Formula, Symmetry, Functional, Remark, Alloy formation enthalpy from the P21/m parent compounds Y2O3 and In2O3 [meV atom⁻¹]
Y7InO12, Pm, revTPSS, doubtful: it includes the strain energy of another functional's geometry, 14.85